Q: What does PBE give for N substituting for O (next to 3 Hf) in HfTiO4 (Pmma) (6.25% N)?
A: The total spin moment per cell is 1 Bohr magnetons and the largest single-site spin moment (m_max) is 0.594 Bohr magnetons.

Task: estimate the PBE result for a neutral native F interstitial (F_i) in cubic AlF3 (32 atoms per supercell).
Answer: total spin moment per cell 1 Bohr magnetons and largest single-site spin moment (m_max) 0.800 Bohr magnetons

Task: estimate the AM05 result for a neutral Al-site vacancy (V_Al) in wurtzite AlP (P63mc) (36 atoms per supercell) (remark: doubtful: the moment doesn't fit the electron count, so bands are partly filled on this k-mesh).
Answer: total spin moment per cell 1.496 Bohr magnetons and largest single-site spin moment (m_max) 0.449 Bohr magnetons

Task: estimate the PBE result for a neutral In-site vacancy (V_In) (site 1 of 2) in In2GaAlN4 (indium gallium aluminum nitride) (P3m1) (32 atoms per supercell).
Answer: total spin moment per cell 3 Bohr magnetons and largest single-site spin moment (m_max) 0.506 Bohr magnetons

Q: What does LDA (VWN) give for F substituting for O (F_O) (6-fold site) in A-type La2O3 (+1% biaxial strain in the (0001) plane, 1/18 doping) (remark: doubtful)?
A: The total spin moment per cell is 0.001 Bohr magnetons and the largest single-site spin moment (m_max) is 0.000 Bohr magnetons.

Q: What does RPBE give for a neutral H-site vacancy (V_H) (site 2 of 2) in a sheet of CaH4CdO4 (20 atoms per supercell)?
A: The total spin moment per cell is 1 Bohr magnetons and the largest single-site spin moment (m_max) is 0.835 Bohr magnetons.

Task: estimate the PBEsol result for N substituting for C (site 3 of 4) in SnSi3C4 (P3m1) (6.25% N) (remark: doubtful).
Answer: total spin moment per cell 0.117 Bohr magnetons and largest single-site spin moment (m_max) 0.006 Bohr magnetons

Q: What does LDA give for a neutral Ba-site vacancy (V_Ba) in Ruddlesden-Popper Ba2ZrO4 (35 atoms per supercell)?
A: The total spin moment per cell is 2 Bohr magnetons and the largest single-site spin moment (m_max) is 0.199 Bohr magnetons.